First-principles data

According to PBEsol on HSE06 geometries, the Ca_Hf-Ta_Hf complex in monoclinic hafnium oxide (P2₁/c) (charge -2, spin 1/2, about C1 symmetry, nucleus: Ta with 7 O at 1.96 to 2.26 Å, part of the defect and with the most spin) has a Voronoi spin population of the atom of 0.530 electrons.